DFT results

formula; system; functional; remark; result
reaction [Hf(OH)4(H2O)2] + C5H2F6O2 ⇌ [Hf(C5HF6O2)(OH)3(H2O)] + 2 H2O in aqueous solution; ligand, in any protonation state: hexafluoroacetylacetonate; PBE0-D3(BJ)/SMD//B3LYP-D4 with 12 explicit outer waters; not checked against measurements, and ωB97M-V/SMD's mean absolute error on binding constants is 2.5 log units; log_10 K (25 °C) 11.7
clean Ru(0001); C atom (bonded to H and 2 C, and to Ru of the surface) of intact adsorbed 2,2,6,6-tetramethyl-3,5-heptanedione (enol), areal coverage of 0.63 per square nanometer; r²SCAN+rVV10; -; "bond length d(C-H) 1.09 angstrom; C-C bond length (min) 1.45 angstrom; length of the longest carbon–carbon bond 1.47 angstrom; interatomic distance of the C-Ru bond (adsorbate to substrate) 2.28 angstrom; height above the topmost non-hydrogen atom of the adsorbate-free surface 2.1 angstrom"